1. dried amorphous SiO2, with strained, exposed Si and 1.4 free OH per nm², O atom (in C7H5CoO2; bonded to C) of reacted CoCp(CO)2 (inserted into a surface Si-O bond), coverage 0.69 per nm²: HSE06 ΔSCF on r2SCAN+rVV10 geometries (remark: its lab check passed, but had no case like this; one small patch, and a learned potential made the glass; the surface is metastable, as it has a lower form; other products may be lower) O 1s core-electron binding energy (CEBE) from the adsorbate-free substrate's vacuum level on a scale anchored to one measured line 537.18 eV, O 1s core-level shift with respect to the substrate line -0.98 eV
2. aminated monoclinic HfO2(001), with 3.8 bridging NH2 and 3.8 bridging OH per nm², surface O atom (bonded to 2 Hf, and to Hf of the adsorbate; 0.4 Å below the adsorbate-free surface's top heavy atom) beside the adsorbed product of the step N-H* + HfCl4 → N-HfCl3* + HCl, coverage 0.95 per nm²: HSE06 ΔSCF on r2SCAN+rVV10 geometries (remark: its lab check passed, but had no case like this; the surface is metastable, as it has a lower form; the product may have lower forms) O 1s core-electron binding energy (CEBE) from the adsorbate-free substrate's vacuum level on a scale anchored to one measured line 534.79 eV, O 1s core-level shift with respect to the substrate line 0.10 eV
3. a-Al2O3 (7.2 OH/nm²), O atom (bonded to S, and to Al of the surface) of intact adsorbed MeSO3H, adsorbate coverage of 0.90 per nm²: PBEsol ΔSCF on r2SCAN+rVV10 geometries (remark: its lab check passed, but had no case like this; one small patch, and a learned potential made the glass; the surface is metastable, as it has a lower form; at best metastable, as a reacted form is lower) O 1s core-electron binding energy (CEBE) from the adsorbate-free substrate's vacuum level on a scale anchored to one measured line 538.11 eV, O 1s core-level shift with respect to the substrate line 2.06 eV